Simulation summary

HSE06 predicts that K2PtO3 (C2/m) has a calculated energy band gap of 2.54 eV.